BNZr2 (space group R-3m) by r2SCAN → formation enthalpy -1.3 eV atom⁻¹
Ag3CsNd2Te5 (space group Cmcm) by r2SCAN+rVV10 → formation enthalpy -1.1 eV atom⁻¹
Ag5Ga2 (space group C2/c) by r2SCAN → formation enthalpy 0.0 eV atom⁻¹
O7SbSc3 (space group C2221) by r2SCAN → formation enthalpy -3.1 eV atom⁻¹
Ag2AlInSe2Te2 (space group C2) by r2SCAN+rVV10 → formation enthalpy -0.5 eV atom⁻¹
In4S2Se3 (space group C2/m) by r2SCAN+rVV10 → formation enthalpy -0.6 eV atom⁻¹
GaNi2Sc (space group P63/mmc) by r2SCAN → formation enthalpy -0.6 eV atom⁻¹
Cu3LaNi2 (space group P6/mmm) by r2SCAN → formation enthalpy -0.2 eV atom⁻¹; vs lab value: formation enthalpy -107.5 kJ/mol (298 K)
Al2GeMgN4 (space group I-42m) by r2SCAN+rVV10 → formation enthalpy -1.2 eV atom⁻¹
Ca8ZnFe6SnSi16O48 (space group C2) by r2SCAN+U → formation enthalpy -2.9 eV atom⁻¹
Y4Ti3SnO14 (space group R-3m) by r2SCAN+U → formation enthalpy -3.5 eV atom⁻¹
ilmenite CdSnO3 (space group R-3) by r2SCAN+rVV10 → formation enthalpy -1.7 eV atom⁻¹